r2SCAN-L predicts that the CdBaO2 (001) surface (Pnma, no. 62) (film 17.9 angstroms in thickness) has a computed min. direct gap of 1.503 eV.

TM gives the (001) surface of SrHN (Cmcm) (13.6 Å film) a computed min. direct gap of 1.278 eV.

LDA predicts that ZnCaAs (C2/m, no. 12) has a computed min. direct gap of 0.811 eV.

HISS gives a freestanding sheet of SnSSe (C2/c, no. 15) (1-layer-thick film) a computed min. direct gap of 2.316 eV and a directionally averaged hole effective mass (harmonic mean) of 0.567 m_e.